We ran r²SCAN+rVV10 on atomic F adsorbed on fluorinated monoclinic HfO2(-111), with 18.3 F per nm² (θ = 0.76 nm⁻²) (remark: the surface is metastable, as it has a lower form; a bond of the surface opens) and found that its deformation energy of the surface is 3.80 eV, its interaction energy of the deformed adsorbate and surface is -5.85 eV, its nonlocal dispersion term of the adsorption energy is 0.10 eV, its zero-point energy change on adsorption is 0.06 eV and its highest harmonic wavenumber of the adsorbate is 439 cm-1.
We ran r²SCAN+rVV10 on pyridine adsorbed on dried amorphous SiO2, with strained, exposed Si and 1.4 free OH per nm² (coverage 0.69 per nm², intact) (remark: one small patch, and a learned potential made the glass; the surface is metastable, as it has a lower form) and found that its deformation energy of the surface is 1.09 eV, its deformation energy of the adsorbate is 0.05 eV, its interaction energy of the deformed adsorbate and surface is -2.99 eV and its nonlocal dispersion term of the adsorption energy is -0.26 eV.